Simulation summary

At the r2SCAN level, the Nb_Mo defect in orthorhombic MoP2 (molybdenum diphosphide) (Cmc21) (substitution level 1/12) shows a cell parameter a of 3.180 Å, a unit cell dimension b of 11.22 Å, a lattice parameter c of 5.004 Å, an average nearest-neighbor distance at the 7-coordinate dopant site of 2.533 Å and a ΔV_atom/V_atom of 0.783 %.
At the r2SCAN level, tetragonal SrCo2N2 (101) (I4/mcm) (thickness t = 12.1 Å) shows a surface formation energy of 1.26 J/m².
According to WC, cubic CaAlF6 (001) (Fm-3m) (thickness t = 12.1 Å) (remark: doubtful) has a work function φ of 9.22 eV.
According to HISS, monoclinic Sc4CNS2 (P2/m) has a theoretical VBM–CBM gap of 0.00 eV.
According to HSE06, the Zn_Al defect in tetragonal Pt5AlSi (P4/mmm) (substitution level 1/4) (remark: doubtful) has an energy of substitution of 1.71 eV.
According to rSCAN, CSn3 (Pmmn) has a density of states within about 0.4 eV of the Fermi energy of 0.350 states/eV per atom.
At the PBEsol level, rhombohedral Hf6InN (R-3) shows a ΔE_f of -0.54 eV/atom.
At the HSE06 level, tetragonal WMo (P4/nmm) shows a density of states within about 0.2 eV of the Fermi energy of 0.399 states/eV per atom.
According to PBEsol, the (110) surface of Ti8C3N2 (C2/m) (5.1 Å film) has a work function φ of 3.50 eV.
According to HSE06, Zn substituting for Al in Hf6PtAl2 (P-62m) (1 in 6) has a density of states within about 0.4 eV of the Fermi energy of 0.648 states/eV per atom.
According to PBEsol, the (100) surface of Cs2TeCl4Br2 (I4/mmm) (3.8 Å film) has a theoretical VBM–CBM gap of 2.78 eV.
According to HSE06, the Lu_Pt defect in tetragonal platinum monosulfide (substitution level 1/16) (remark: doubtful: it includes the strain energy of another functional's geometry) has an energy of substitution of -1.92 eV.
According to SCAN+rVV10, MgHgZn2Te4 (P3m1) has an electron band mass of 0.07 mₑ.
According to PBEsol, hexagonal MnSn (10-11) (P6/mmm) (thickness t = 10.6 Å) has a theoretical VBM–CBM gap of 0.00 eV.
At the HSE06 level, the neutral Va_Cd defect (site 2 of 2) in tetragonal Cd2SnGeAs4 (I-4) (supercell of 32 atoms) shows a theoretical width of the largest electronic gap close to E_F of 0.538 eV and a theoretical E_gap (HOMO-LUMO) of 0.000 eV.
At the PBEsol+DMFT level, Co2PtNi (I4/mmm) shows a maximum dynamically screened moment of a d shell in the paramagnetic state of 1.248 μB, a largest equal-time local magnetic moment of any d shell of 1.780 μB and a ratio of the quasiparticle effective mass to the band mass of 2.858.